[PET-OMat-S (machine-learned potential)] Au4Ag5 (I4/mmm), (110) surface, 18.3 Å film: specific surface energy = 0.79 J/m²
[HSE12s] Ag7Cu2 intermetallic (C2/m, No. 12), (100) slab, 17.3 Å thick layer: computed electronic band gap = 0.00 eV
[SOGGA] In4NAs3 (P-4m2, No. 115), P substituting for N (PN), 1/4 substitution (remark: doubtful: it includes the strain energy of another functional's geometry): substitution energy E_sub = -1.31 eV
[PBEsol] Mo2Pt4Ni3 intermetallic (C2/m, No. 12): cell volume per atom = 13.5 Å³/atom
[r²SCAN] hafnium titanium selenide HfTi2Se, (110) surface slab, roughly 10 angstroms thick, using the ordered phase's crystallographic axes, outermost titanium atoms replaced by vanadium (remark: doubtful): E_vac − EF = 3.60 eV
[HSEsol] ordered RbAuSe0.5Te0.5(010) surface (Amm2, No. 38), 14.0 Å thick layer (remark: doubtful: the cells may differ in a second way, such as a distortion that only some of them made, so their differences needn't come from the stated change): computed smallest direct gap = 2.506 eV
[SevenNet-0 (machine-learned potential)] manganese vanadium boride MnV5B8 (C2, No. 5): modulus of rigidity (Hill average) = 102.0 GPa, E_Hill = 270.1 GPa, maximum zone-centre phonon frequency ω_max of the modelled cell = 794.1 cm^-1, energy of mixing ΔE_mix (reference states: Mn3B4 and V3B4, both in space group Immm) = -10.27 meV/atom, VRH Poisson's ratio = 0.324, longitudinal sound speed in the polycrystalline material = 8.356 km/s
[HSE06] Y2RhSn (P21/m), (010) surface, 7.7 Å film (remark: doubtful: it includes the strain energy of another functional's geometry): specific surface energy = 1.21 J/m²
[PBEsol] FePd4 (I4/m): formation energy per atom = -0.06 eV/atom
[PBEsol] tantalum sulfide Ta3S4 (P63/m, No. 176), (0001) slab, 8.3 Å thick layer: specific surface energy = 1.27 J/m²
[LDA] Si2GeC2 (Cm, No. 8): cell volume per atom = 12.1 Å³/atom
[r²SCAN] Fe3Ni13 intermetallic (P-6m2, No. 187), Au substituting for Ni (AuNi) (next to 12 Ni), 1/39 substitution: near-Fermi-level density of states (DOS, window half-width ≈ 0.4 eV) = 0.768 states/eV per atom, spin polarisation of the electronic states near the Fermi level = -62.56 %, net spin magnetic moment per cell = 53.43 μ_B, largest local magnetic moment (spin contribution) = 3.117 μ_B